BaFe2Al6Si3 (space group No. 191)
functional: phonons alone in PBEsol, at 300 K
electron MFP at 300 K: 15.4 nm